Computed values

formula, symmetry, system, method, result
Rh₅VTe₂S₂, "P4mm, No. 99", -, r2SCAN+rVV10, largest atomic moment 1.87 μB; magnetisation 0.00 T; size of the spin polarisation at Fermi level 0.0 %; lead of parallel spins over the best other order -56 meV per magnetic atom
cherepanovite (rhodium monoarsenide), -, -, r²SCAN, energy of formation -0.52 eV/atom
YRu2, Fd-3m, (111) surface, RPBE, adsorption energy of N by RPBE -0.86 eV
Pb₂CdO₃, "P3̄, No. 147", -, r2SCAN+rVV10, density 8.00 g/cm³; cohesive energy 3.83 eV/atom
ThAg2, P6/mmm, (10-11) surface, PBE, work function 3.56 eV
indium antimonate, "P4̄2₁m, No. 113", -, r2SCAN+rVV10, energy above competing phases 14 meV/atom
BAs grown at 900 °C (anion share 0.5) with Be at a doping level of 10^19.6 cm⁻³, -, -, "HSE (25% exact exchange, 33% in cubic BN)", acceptor level 0.0488 eV
BaLuInO₄, "Pnma, No. 62", -, HSE06, calculated least direct gap 4.40 eV